DFT results

| formula | symmetry | case | theory | remark | result |
|---|---|---|---|---|---|
| tetragonal CuHg2AlSe4 | I-4, no. 82 | vanadium incorporated on the Cu sublattice | HSE06 hybrid DFT | further charges may be stable | (2+/+) charge transition level above the VBM 0.46 eV; (2+/+) charge transition level below the CBM 0.41 eV |
| alpha-SnS | Pnma | P on S's site | HSE06 hybrid DFT | - | acceptor ionization energy (0/−) 0.00 eV; (0/−) charge transition level below the CBM 1.18 eV |
| orthorhombic Cu2HgSiSe4 | Pmn21, no. 31 | Cu(Hg) defect | HSE06 hybrid DFT | - | acceptor ionization energy (0/−) 0.13 eV; (0/−) charge transition level below the CBM 0.92 eV |
| wurtzite ZnO | P63mc, no. 186 | Rh(Zn) defect | r2SCAN with HSE06 band edges | - | (3+/2+) charge transition level above the VBM 0.31 eV; (+/0) charge transition level above the VBM 1.41 eV; donor ionization energy (+/0) 1.12 eV |
| wolframite-type ScTaO4 | P2/c, no. 13 | W(Ta) defect | r2SCAN with HSE06 band edges | - | (+/0) charge transition level above the VBM 4.20 eV; donor ionization energy (+/0) 1.60 eV; acceptor ionization energy (0/−) 4.66 eV; (0/−) charge transition level below the CBM 1.15 eV; (−/2−) charge transition level above the VBM 5.09 eV; (−/2−) charge transition level below the CBM 0.71 eV |
| orthorhombic YBiO3 | Pnma, no. 62 | Fe(Y) defect | r2SCAN with HSE06 band edges | further charges may be stable | (+/0) charge transition level above the VBM 0.67 eV |
| monoclinic RuAsTe | P21/c, no. 14 | V(Te) defect | DD-RSH-CAM | further charges may be stable | (2+/+) charge transition level above the VBM 0.44 eV; (2+/+) charge transition level below the CBM 1.12 eV; (+/0) charge transition level above the VBM 0.70 eV; donor ionization energy (+/0) 0.86 eV; acceptor ionization energy (0/−) 0.98 eV; (0/−) charge transition level below the CBM 0.58 eV |
| rhombohedral CdAl4As4Se | R3m, no. 160 | V(Al) defect, site at 0 0 0.59, multiplicity 3, Wyckoff letter a | HSE06 hybrid DFT | - | (3+/2+) charge transition level above the VBM 0.15 eV; (3+/2+) charge transition level below the CBM 2.08 eV |
| Sr4Ta2O9 | P63/m | W on Ta's site | DD-RSH-CAM | - | (+/0) charge transition level above the VBM 5.17 eV; donor ionization energy (+/0) 2.44 eV; acceptor ionization energy (0/−) 6.04 eV; (0/−) charge transition level below the CBM 1.58 eV; (−/2−) charge transition level above the VBM 6.57 eV; (−/2−) charge transition level below the CBM 1.05 eV |
| Al2MgO4 glass | - | Cr(Mg) defect, site average | r2SCAN meta-GGA | the same calculation in HSE06 failed its lab check; a learned potential made the glass | (3+/2+) charge transition level above the VBM -0.60 eV; (2+/+) charge transition level above the VBM 0.49 eV; (+/0) charge transition level above the VBM 2.29 eV; acceptor ionization energy (0/−) 4.26 eV; (3+/+) charge transition level above the VBM -0.05 eV |
| rhombohedral LaMg3Bi3 | R-3, no. 148 | Zr(La) defect | DD-RSH-CAM | - | (+/0) charge transition level above the VBM 0.38 eV; donor ionization energy (+/0) 0.56 eV; acceptor ionization energy (0/−) 0.83 eV; (0/−) charge transition level below the CBM 0.11 eV |
| CsNbB2O6 | Pmn21 | W on Nb's site | r2SCAN with HSE06 band edges | - | (+/0) charge transition level above the VBM 4.11 eV; donor ionization energy (+/0) 0.71 eV; acceptor ionization energy (0/−) 4.41 eV; (0/−) charge transition level below the CBM 0.41 eV |
| tetragonal Cu2MgGeTe4 | I-42m, no. 121 | F(Te) defect | HSE06 hybrid DFT | - | (+/−) charge transition level above the VBM 0.29 eV; (+/−) charge transition level below the CBM 0.59 eV |
| AgScSe2 | P-3m1 | interstitial H | HSE06 hybrid DFT | - | (+/−) charge transition level above the VBM 0.79 eV; (+/−) charge transition level below the CBM 0.73 eV |
| hexagonal antiperovskite Ba3SbN | - | O(Sb) defect | DD-RSH-CAM | - | (+/0) charge transition level above the VBM 0.76 eV; donor ionization energy (+/0) 0.73 eV |
| monoclinic Zr3O3N2 | Cm, no. 8 | Nb(Zr) defect, site at 0.67 0 0.19, multiplicity 2, Wyckoff letter a | r2SCAN with HSE06 band edges | - | (+/0) charge transition level above the VBM 3.09 eV; donor ionization energy (+/0) 0.79 eV; (−/3−) charge transition level above the VBM 3.77 eV; (−/3−) charge transition level below the CBM 0.11 eV |
| CaZnSi2O6 clinopyroxene | - | V(Zn) defect | HSE06 hybrid DFT | further charges may be stable | (2+/0) charge transition level above the VBM 0.83 eV; (2+/0) charge transition level below the CBM 5.34 eV |
| monoclinic ScSe2 | C2/m, no. 12 | As(Se) defect, on the 4i (0.46, 0, 0.79) site | HSE06 hybrid DFT | - | acceptor ionization energy (0/−) 0.71 eV; (0/−) charge transition level below the CBM 0.19 eV |
| tetragonal DyNbO4 | - | Nb(i) defect | r2SCAN with HSE06 band edges | 4f levels left out | (5+/3+) charge transition level above the VBM 2.99 eV; (5+/3+) charge transition level below the CBM 2.47 eV; (3+/2+) charge transition level above the VBM 3.29 eV; (3+/2+) charge transition level below the CBM 2.17 eV; (2+/+) charge transition level above the VBM 3.45 eV; (2+/+) charge transition level below the CBM 2.01 eV |
| monoclinic Ag2Al2SeS3 | C2, no. 5 | V(Al) defect | HSE06 hybrid DFT | - | (+/−) charge transition level above the VBM 1.04 eV; (+/−) charge transition level below the CBM 1.87 eV |
| tetragonal Cd5OS4 | I-4m2, no. 119 | Co(Cd) defect, on the 4e position, fractional coordinates 0, 0, 0.22 | HSE06 hybrid DFT | - | (+/0) charge transition level above the VBM 0.59 eV; donor ionization energy (+/0) 1.15 eV |
| orthorhombic Rb2MoO2F4 | Ama2, no. 40 | V(O) defect | DD-RSH-CAM | further charges may be stable | (+/0) charge transition level above the VBM 5.76 eV; donor ionization energy (+/0) 2.31 eV |
| β-Li3BN2 | - | B(i) defect | HSE06 hybrid DFT | further charges may be stable | (3+/+) charge transition level above the VBM 2.21 eV; (3+/+) charge transition level below the CBM 2.50 eV; (+/−) charge transition level above the VBM 2.97 eV; (+/−) charge transition level below the CBM 1.73 eV; (−/2−) charge transition level above the VBM 3.90 eV; (−/2−) charge transition level below the CBM 0.80 eV |
| cubic WN2 | Fd-3m, no. 227 | N(W) defect | HSE06 hybrid DFT | From another starting structure this defect rearranged the whole cell, so a lower form exists, its energies are upper limits, and its levels may be wrong | (3+/2+) charge transition level above the VBM 1.18 eV; (3+/2+) charge transition level below the CBM 0.19 eV |
| anatase TiO2 | I41/amd, no. 141 | F(O) defect | HSE06 hybrid DFT | further charges may be stable | (+/0) charge transition level above the VBM 3.67 eV |
| monoclinic V2O5 | Cc, no. 9 | Mn(V) defect, site at 0 0.13 0, multiplicity 4, Wyckoff letter a | r2SCAN with HSE06 band edges | - | (−/2−) charge transition level above the VBM 2.50 eV; (−/2−) charge transition level below the CBM 0.48 eV |
| ZnInGaO4 | R3m | interstitial K | r2SCAN with HSE06 band edges | - | (+/0) charge transition level above the VBM 2.98 eV; donor ionization energy (+/0) 0.03 eV |
| thortveitite-type In2Si2O7 | - | O(i) defect | r2SCAN with HSE06 band edges | - | (2+/+) charge transition level above the VBM 1.40 eV; (2+/+) charge transition level below the CBM 3.31 eV |
| ZrTiO4 | P2/c | Nb on Ti's site | r2SCAN with HSE06 band edges | further charges may be stable | (+/0) charge transition level above the VBM 4.08 eV; donor ionization energy (+/0) 0.67 eV |
| tetragonal MgGeSb2 | I-42d, no. 122 | O(Sb) defect | HSE06 hybrid DFT | - | (+/0) charge transition level above the VBM 0.24 eV; donor ionization energy (+/0) 0.76 eV; acceptor ionization energy (0/−) 0.26 eV; (0/−) charge transition level below the CBM 0.74 eV |
| orthorhombic Ba4MgSi2N6 | Fddd, no. 70 | V(Si) defect | HSE06 hybrid DFT | - | acceptor ionization energy (0/−) 1.86 eV; (0/−) charge transition level below the CBM 0.69 eV |
| trigonal BaZnO2 | P3121, no. 152 | Al(Zn) defect | r2SCAN with HSE06 band edges | further charges may be stable | (+/0) charge transition level above the VBM 3.91 eV |